Calculated properties

the fcc Cu(111) / 12 B atoms per nm² / fcc Cu(111) junction (listed from the bottom up, close-packed rows parallel, the two leads aligned) was studied in DFT-PBEsol (remark: the same calculation in r2SCAN missed its lab check; an idealized interface; a lower structure may exist), where its work of separation for the easiest cleavage plane equals 2.64 J m-2. the Σ25 (710)[001] symmetric tilt grain boundary in β-Sn was studied in RPBE (remark: not checked against measurements; may depend on the cell's size; the boundary is a wide layer), where its W_sep equals 0.41 J m-2.